First-principles data

Ti2Zn5Sn (space group Pbam), Cd substituting for Zn (site 3 of 3), 1 in 20 / GAM (remark: doubtful: it includes the strain energy of another functional's geometry) / substitution energy: 0.55 eV
intermetallic BaCo2Ga5 (space group Immm) / N12 (remark: doubtful: it includes the strain energy of another functional's geometry) / enthalpy of formation: -0.41 eV per atom
calcium nickel aluminum silicide (Ca2Ni3AlSi4) (space group P-4m2), Hg_Al, substituted fraction x = 1/4 / PET-MAD-S 1.6 (machine-learned potential) / substitution energy: 1.36 eV
(0 1 0) CdHg4STe4 surface (space group Imm2), 11.3 Å thick film / r2SCAN / EA: 4.29 eV
copper cadmium aluminum sulfide (CuCd2AlS4) (space group I-4) / PET-MAD-S 1.6 (machine-learned potential) / enthalpy of formation: -0.91 eV per atom
sodium uranium oxide (Na4UO5) (space group I4/m), vanadium incorporated on the uranium sublattice, substituted fraction x = 1/4 / HSE06 / calculated width of the largest electronic gap close to EF: 2.367 eV / calculated energy of the lowest unoccupied state relative to the highest occupied state: 1.555 eV / net magnetic moment of the simulation cell (spin only): 1 μB / highest spin moment of any atom: 0.260 μB
intermetallic Ca3PdAg2 (space group P4/mmm), neutral V_Ag, supercell size: 24 atoms / LDA / DOS near EF (about ±0.4 eV): 0.571 states/eV per atom
intermetallic Cu7Al6 (space group R-3m) / PBEsol (remark: doubtful) / DOS near EF (about ±0.4 eV): 0.309 states/eV per atom